the aqueous cleavage of the B-N bond of B(OH)2-NHB(NH2)2 (a cluster model of boron nitride) by HF (3 additional explicit water molecules, 1 M etchant, associative mechanism) was studied in ωB97M-V/C-PCM//B3LYP-D4 (remark: this method missed its lab check), where its ΔG‡ at 25 °C (maximum rise in G from the reactants or any prior minimum) equals 70.4 kJ mol⁻¹ and its log10 of the pseudo-first-order Eyring rate constant per bond in s⁻¹ at 25 °C and 1 mol/L etchant equals 0.5.
Within r2SCAN-D4/SMD//B3LYP-D4, the scission of the Si-N bond of Si(NH2)2(OH)-N(SiH3)2 (a Si3N4 model cluster) by OH⁻ in aqueous solution (microsolvated by 3 extra waters, 1 mol/L etchant, associative route, not the most favorable path found) (remark: this method missed its lab check; ωB97M-V's Si-N barriers are far below those from measured etch rates) is found to have a ΔG‡ at 25 °C (maximum rise in G from the reactants or any prior minimum) of 60.3 kJ mol⁻¹.
Within r2SCAN-D4/SMD//B3LYP-D4, Ge-Ge scission by HF2⁻(aq) (Ge model cluster: Ge(GeH3)2F-GeH3) (3 additional explicit water molecules, 1 M etchant, associative mechanism) (remark: this method missed its lab check; ωB97M-V's barriers for Ge and SiGe are far above those from measured etch rates) is found to have a ΔG‡ at 25 °C (maximum rise in G from the reactants or any prior minimum) of 120.2 kJ mol⁻¹ and a log10 of the pseudo-first-order Eyring rate constant per bond in s⁻¹ at 25 °C and 1 mol/L etchant of -8.3.
Within LC-ωPBE-D3(BJ)/SMD//B3LYP-D4, H3O⁺-mediated Si–O bond hydrolysis in Si(CH3)2(OH)–OSiH3 (low-k SiCOH cluster model) in aqueous solution (3 additional explicit water molecules, 1 M etchant, associative mechanism) (remark: this method missed its lab check; probably too high, as the hydronium must stay beside the bond) is found to have a ΔG‡ at 25 °C (maximum rise in G from the reactants or any prior minimum) of 105.2 kJ mol⁻¹ and a log10 of the pseudo-first-order Eyring rate constant per bond in s⁻¹ at 25 °C and 1 mol/L etchant of -5.6.
the aqueous cleavage of the Hf-O bond of Hf(OH)3-OHf(OH)3 (a cluster model of HfO2) by water (3 further explicit waters, in pure water, hydrolysis) was studied in PBE0-D3(BJ)/SMD//B3LYP-D4 (remark: this method missed its lab check; the metal has fewer neighbors than in many solids, so may react far more easily than its film; the metal may hold too few waters; ωB97M-V's barriers on metals are below measured ones; forms with a further bridge, which can be much lower, were left out), where its ΔG‡ at 25 °C (maximum rise in G from the reactants or any prior minimum) equals 59.5 kJ mol⁻¹ and its per-bond log10 TST rate (rate in s⁻¹) in water alone at T = 25 °C equals 2.4.
the reaction of the H2PO4⁻ anion with Si(OH)2F–OSi(OH)3 (model compound for SiO2) that cleaves the Si–O linkage in water (3 additional explicit water molecules, 1 M etchant, associative mechanism) was studied in PBE0-D3(BJ)/SMD//B3LYP-D4 (remark: this method missed its lab check), where its ΔG‡ at 25 °C (maximum rise in G from the reactants or any prior minimum) equals 56.1 kJ mol⁻¹ and its log10 of the pseudo-first-order Eyring rate constant per bond in s⁻¹ at 25 °C and 1 mol/L etchant equals 3.0.
the aqueous cleavage of the Si-N bond of Si(OSiH3)(NH2)2-NHSiH3 (a cluster model of silicon oxynitride) by H3PO4 (3 further explicit waters, etchant at 1 mol/L, an alternative to the lowest path found, associative path) was studied in ωB97M-V/SMD//B3LYP-D4 (remark: this method missed its lab check; rough, as a constrained structure stands in for a saddle; ωB97M-V's Si-N barriers are far below those from measured etch rates), where its ΔG‡ at 25 °C (maximum rise in G from the reactants or any prior minimum) equals 70.6 kJ mol⁻¹.
Zn–O bond scission in Zn(OH)(H2O)2–OIn(OH)2(H2O) by the OH⁻ ion in water (cluster model of In-, Ga-, Zn- or Sn-based oxides like IGZO or ITO) (3 extra explicit H2O, [etchant] = 1 M, hydrolysis pathway) was studied in ωB97M-V/C-PCM//B3LYP-D4 (remark: this method missed its lab check; the metal has fewer neighbors than in many solids, so may react far more easily than its film; the metal may hold too few waters; ωB97M-V's barriers on metals are below measured ones; forms with a further bridge, which can be much lower, were left out), where its ΔG‡ at 25 °C (maximum rise in G from the reactants or any prior minimum) equals 55.1 kJ mol⁻¹ and its log10 of the pseudo-first-order Eyring rate constant per bond in s⁻¹ at 25 °C and 1 mol/L etchant equals 3.1.
Within LC-ωPBE-D3(BJ)/SMD//B3LYP-D4, the aqueous cleavage of the Zn-O bond of Zn(OH)(H2O)2-OSn(OH)3 (a cluster model of an oxide of In, Ga, Zn or Sn, such as IGZO or ITO) by H2O2 (keeping its O-O bond) (+3 explicit H₂O, c(etchant) = 1 mol/L, metal first coordinates the entering group, alternative to the most favorable path found) (remark: this method missed its lab check; rough, as a constrained structure stands in for a saddle; the metal has fewer neighbors than in many solids, so may react far more easily than its film; the metal may hold too few waters; ωB97M-V's barriers on metals are below measured ones; forms with a further bridge, which can be much lower, were left out) is found to have a ΔG‡ at 25 °C (maximum rise in G from the reactants or any prior minimum) of 28.8 kJ mol⁻¹.
GaCl2(H2O)–SbH2 + H3O⁺(aq) (Ga–Sb acid hydrolysis, GaSb cluster model) (3 extra explicit H2O, [etchant] = 1 M, hydrolysis pathway) was studied in r2SCAN-D4/SMD//B3LYP-D4 (remark: this method missed its lab check; the metal has fewer neighbors than in many solids, so may react far more easily than its film; the metal may hold too few waters; ωB97M-V's barriers on metals are below measured ones), where its ΔG‡ at 25 °C (maximum rise in G from the reactants or any prior minimum) equals 78.1 kJ mol⁻¹ and its log10 of the pseudo-first-order Eyring rate constant per bond in s⁻¹ at 25 °C and 1 mol/L etchant equals -0.9.
Within LC-ωPBE-D3(BJ)/SMD//B3LYP-D4, Si-N bond scission by aqueous H2SO4 in Si(NH2)2F-NHSiH3 (a model cluster for Si3N4) (3 further explicit waters, etchant at 1 mol/L, its parts already together, a second alternative to the lowest path found, associative path) (remark: this method missed its lab check; the vibrations don't confirm a saddle; ωB97M-V's Si-N barriers are far below those from measured etch rates) is found to have a ΔG‡ at 25 °C (maximum rise in G from the reactants or any prior minimum) of 42.5 kJ mol⁻¹.
Within ωB97M-V/C-PCM//B3LYP-D4, the reaction of the OH⁻ anion with Ga(OH)2(H2O)–PH2 (model compound for GaP) that cleaves the Ga–P linkage in water (no further explicit waters, etchant at 1 mol/L, an alternative to the lowest path found, hydrolysis) (remark: this method missed its lab check; the metal has fewer neighbors than in many solids, so may react far more easily than its film; the metal may hold too few waters; with so few waters the separated reactants lie too high, so the etchant seems too reactive; ωB97M-V's barriers on metals are below measured ones) is found to have a ΔG‡ at 25 °C (maximum rise in G from the reactants or any prior minimum) of 140.9 kJ mol⁻¹.